## CuMnO4Pb2 (P4/mmm)
GGA-PBE results
density: 8.247 g/cm^3
average nearest-neighbor distance: 2.078 Å
unit-cell edge length a: 3.811 Å
cell length c: 8.276 Å
⟨d_NN⟩ (Cu site, 2-fold coordination): 1.824 Å

## Al2BGaP4 (P3m1)
GGA-PBE results
density: 2.890 g/cm^3
average nearest-neighbor distance: 2.230 Å
unit-cell edge length a: 3.713 Å
cell length c: 12.43 Å
mean distance between the P site and its first-shell neighbors: 2.288 Å

## Co6Cd2CN (P4/mmm)
GGA-PBE results
density: 8.811 g/cm^3
average nearest-neighbor distance: 2.081 Å
unit-cell edge length a: 3.844 Å
cell length c: 7.708 Å
⟨d_NN⟩ (Co site, 2-fold coordination): 1.924 Å

## HZO (Pban)
r²SCAN results
density: 8.304 g/cm^3
average nearest-neighbor distance: 2.050 Å
unit-cell edge length a: 5.069 Å
b-axis length: 5.198 Å
cell length c: 5.065 Å
shortest interatomic distance involving Zr: 2.088 Å

## CaF2-type cobalt disilicide, (001) biaxial strain, ε = +0.75%
GGA-PBE results
density: 4.943 g/cm^3
average nearest-neighbor distance: 2.324 Å
min. Si–1NN distance: 2.324 Å
largest Si–ligand distance in the first coordination shell: 2.324 Å
strain perpendicular to the (001) plane: -0.948 %
experiment: unstrained CoSi2 (cubic, Fm-3m): density = 4.9 g/cm³ (298 K)

## Co5NbRuTa (Pmm2)
GGA-PBEsol results
density: 11.56 g/cm^3
average nearest-neighbor distance: 2.544 Å
unit-cell edge length a: 3.634 Å
b-axis length: 3.635 Å
cell length c: 7.283 Å
⟨d_NN⟩ (Nb site, 12-fold coordination): 2.571 Å

## WRu (Imma)
GGA-PBEsol results
density: 16.24 g/cm^3
average nearest-neighbor distance: 2.728 Å
unit-cell edge length a: 5.482 Å
b-axis length: 7.790 Å
cell length c: 5.456 Å

## Ga3InNSb3 (R3m)
GGA-PBE results
density: 5.675 g/cm^3
average nearest-neighbor distance: 2.327 Å
unit-cell edge length a: 8.323 Å
cell length c: 10.29 Å
⟨d_NN⟩ (N site, 4-fold coordination): 2.136 Å

## spinel Sn3N4 (Fd-3m)
GGA-PBEsol results
density: 7.354 g/cm^3
average nearest-neighbor distance: 2.128 Å
unit-cell edge length a: 9.064 Å
mean distance between the Sn site and its first-shell neighbors: 2.166 Å
experiment: density = 7.42 g/cm³ (γ, spinel), a = 9.037 Å (γ, spinel)

## MgO6Sn2Zn (R3)
LDA results
density: 6.420 g/cm^3
average nearest-neighbor distance: 2.008 Å
unit-cell edge length a: 5.225 Å
cell length c: 13.88 Å
⟨d_NN⟩ (Sn site, 6-fold coordination): 2.062 Å

## Bi3SeTe2 (P-3m1)
PBE+D3(BJ) results
density: 8.274 g/cm^3
average nearest-neighbor distance: 3.035 Å
unit-cell edge length a: 4.355 Å
cell length c: 23.49 Å
⟨d_NN⟩ (Se site, 3-fold coordination): 2.896 Å

## 2H-silver gallium oxide
GGA-PBE results
density: 6.972 g/cm^3
average nearest-neighbor distance: 2.047 Å
unit-cell edge length a: 3.034 Å
cell length c: 12.52 Å
⟨d_NN⟩ (Ga site, 6-fold coordination): 2.023 Å

## half-Heusler MnNiSb, -1.2% [001] uniaxial strain
GGA-PBEsol results
density: 7.979 g/cm^3
average nearest-neighbor distance: 2.515 Å
min. Mn–1NN distance: 2.515 Å
largest Mn–ligand distance in the first coordination shell: 2.515 Å
mean lateral strain ε_lat: 0.410 %
experiment: unstrained MnNiSb (C1_b half-Heusler, F-43m): density = 7530 kg/m³

## CsCl-type RuTi, (110) biaxial strain, ε = -1.6%
GGA-PBEsol results
density: 8.916 g/cm^3
average nearest-neighbor distance: 2.596 Å
min. Ti–1NN distance: 2.596 Å
largest Ti–ligand distance in the first coordination shell: 2.648 Å
strain perpendicular to the (110) plane: 1.373 %

## AsGaN4Sc2 (Pm)
GGA-PBEsol results
density: 4.596 g/cm^3
average nearest-neighbor distance: 1.941 Å
unit-cell edge length a: 5.330 Å
b-axis length: 3.166 Å
cell length c: 6.224 Å
angle between the a and c axes of the conventional cell: 91.59 deg

## HgCd3S2Te2 (P3m1)
GGA-PBEsol results
density: 6.030 g/cm^3
average nearest-neighbor distance: 2.618 Å
unit-cell edge length a: 4.364 Å
cell length c: 28.62 Å
⟨d_NN⟩ (Cd site, 4-fold coordination): 2.698 Å

## zinc-blende silicon carbide, (001) biaxial strain, ε = +1%
GGA-PBEsol results
density: 3.175 g/cm^3
average nearest-neighbor distance: 1.896 Å
min. Si–1NN distance: 1.896 Å
largest Si–ligand distance in the first coordination shell: 1.896 Å
strain perpendicular to the (001) plane: -0.713 %
experiment: unstrained SiC (β (3C), F-43m): density = 3.21 g/cm³ (293 K)

## Al2AsP (Pm)
GGA-PBEsol results
density: 3.071 g/cm^3
average nearest-neighbor distance: 2.396 Å
unit-cell edge length a: 6.821 Å
b-axis length: 3.940 Å
cell length c: 9.649 Å
angle between the a and c axes of the conventional cell: 90.02 deg

## AsGa2P (P3m1)
LDA results
density: 4.908 g/cm^3
average nearest-neighbor distance: 2.361 Å
unit-cell edge length a: 3.887 Å
cell length c: 19.04 Å
⟨d_NN⟩ (Ga site, 4-fold coordination): 2.380 Å

## CuMgHBr2 (P2/m)
GGA-PBEsol results
density: 4.261 g/cm^3
average nearest-neighbor distance: 2.249 Å
unit-cell edge length a: 3.668 Å
b-axis length: 3.698 Å
cell length c: 7.269 Å
angle between the a and c axes of the conventional cell: 100.6 deg

## PbS6SnTi2 (P4/mmm)
GGA-PBEsol results
density: 4.936 g/cm^3
average nearest-neighbor distance: 2.537 Å
unit-cell edge length a: 4.691 Å
cell length c: 9.389 Å
⟨d_NN⟩ (S site, 2-fold coordination): 2.346 Å

## AlSbO4 (P3121)
r²SCAN results
density: 3.850 g/cm^3
average nearest-neighbor distance: 1.772 Å
unit-cell edge length a: 5.191 Å
cell length c: 11.79 Å
⟨d_NN⟩ (Sb site, 4-fold coordination): 1.870 Å

## CuO4Sn3 (P4mm)
rev-vdW-DF2 results
density: 5.991 g/cm^3
average nearest-neighbor distance: 2.136 Å
unit-cell edge length a: 3.844 Å
cell length c: 9.073 Å
⟨d_NN⟩ (Cu site, 4-fold coordination): 1.954 Å

## AsBGaSb (P3m1)
GGA-PBE results
density: 5.667 g/cm^3
average nearest-neighbor distance: 2.294 Å
unit-cell edge length a: 3.353 Å
cell length c: 8.341 Å
⟨d_NN⟩ (B site, 4-fold coordination): 2.122 Å